YIr2P2 (P4/nmm), (100) surface, 8.2 Å film by TASK => density of states within about 0.2 eV of the Fermi level 0.293 states/eV per atom
Bi<sub>4</sub>SnSiO<sub>10</sub> (#8) by MACE-MPA-0 (machine-learned potential) (remark: doubtful: the cell and its end members may not have kept one structure) => energy of mixing from Bi2SnO5 and Bi2SiO5 in the Cmc21 structure 5.006 meV/atom
Ti<sub>4</sub>WRu<sub>3</sub> (#123), Mn<sub>Ti</sub> defect (8-fold site), 1/16 substitution by r2SCAN+rVV10 => density of states within about 0.4 eV of the Fermi level 0.596 states/eV per atom, spin polarisation near the Fermi level 11.82 %, net spin moment of the cell 3.993 μB, largest spin moment on one atom 3.842 μB
Sr<sub>2</sub>TiRuO<sub>6</sub> (#225) by HSE03 => magnetic moment 0.2 μB per atom
Ti3Nb2Al2C3 (R3m), neutral C vacancy (site 2 of 3), 40-atom cell by DFT-r2SCAN => density of states within about 0.4 eV of the Fermi level 0.394 states/eV per atom
Rh<sub>5</sub>CuAl<sub>4</sub> (#123), (110) surface, 6.3 Å thick film by DFT-PBEsol => density of states within about 0.2 eV of the Fermi level 0.700 states/eV per atom
TlNiGaF<sub>6</sub> (#149), neutral Tl<sub>i</sub> defect, 27-atom supercell, elemental reference states by DFT-PBEsol => formation energy 1.0 eV
Ru<sub>2</sub>Pd<sub>2</sub>SbAs (#115) by DFT-r2SCAN => density of states within about 0.4 eV of the Fermi level 0.548 states/eV per atom, shear modulus (Hill average) 56.51 GPa, Young's modulus (Hill average) 152.9 GPa, energy of mixing from RuPdSb and RuPdAs in the F-43m structure 9.066 meV/atom, Poisson's ratio (Hill average) 0.353, longitudinal speed of sound in a polycrystal 5.025 km/s
Sr<sub>2</sub>InGa<sub>3</sub>O<sub>8</sub> (#166) by DFT-PBEsol => formation energy -2.1 eV per atom
LaScTl2Se4 (P2/m, No. 10), Zn substitutional on Tl (site 2 of 2), 1 in every 8 substituted by DFT-PBEsol => net spin moment of the cell 1 μB, largest spin moment on one atom 0.212 μB
MgCdTe2 (I-42d) by DSH => calculated band gap 2.8 eV
Cu<sub>5</sub>Sn (#216) by HSE12s => density of states within about 0.4 eV of the Fermi level 0.322 states/eV per atom